First-principles data

[r2SCAN] Al2PAs (P3m1), +1.2% shear strain between [0001] and [1-100]: hole conductivity effective mass (directional harmonic mean) = 0.384 m_0, elastic strain energy = 0.373 meV atom⁻¹, stress in shear = 0.460 GPa
[r2SCAN] Cd4P6ICl (C2): hole conductivity effective mass (directional harmonic mean) = 0.529 m_0
[LDA] ordered Ga0.75Al0.25As (Amm2), at a pressure of 8 GPa: hole conductivity effective mass (directional harmonic mean) = 0.159 m_0
[PBE] Zn3S2Te (P3m1): hole conductivity effective mass (directional harmonic mean) = 0.243 m_0